Calculated properties

Within B3LYP-D4/C-PCM, the intermediate in the aqueous cleavage of the Ge-S bond of Ge(OH)3-SGeH3 (a cluster model of sulfur-passivated germanium) by H3PO4 (3 further explicit waters, etchant at 1 mol/L, associative path; at this point: adduct) is found to have a length of the Ge–S bond to the leaving group of 2.214 Å.
the first transition state in the aqueous cleavage of the Ge-S bond of Ge(OH)3-SGeH3 (a cluster model of sulfur-passivated germanium) by F⁻ (3 further explicit waters, etchant at 1 mol/L, associative path; at this point: Ge-F forms) was studied in B3LYP-D4/C-PCM, where its length of the Ge–S bond to the leaving group equals 2.222 Å, its absolute value of the imaginary frequency equals 105 cm⁻¹, its r(Ge–F, forming) equals 2.475 Å and its attack angle relative to the bond to the leaving group equals 80 degrees.